Calculated properties

Li2TlCl3 (010) (Immm, No. 71), 12.8 Å thick film
functional: LDA
ionisation energy: 6.65 eV

BiSbS4 (Cm, No. 8)
functional: OFR2
remark: doubtful: it includes the strain energy of another functional's geometry
energy relative to the composition-weighted average of BiS2 and SbS2 in their C2/m forms: 3.716 meV atom⁻¹

Ta4CN (010) (C2/m, No. 12), 9.3 Å thick film
functional: r2SCAN
work function: 3.66 eV

SrRhZnIn (11-20) (R3m, No. 160), 4.4 Å thick film
functional: PBEsol
surface energy per unit area: 0.86 J m-2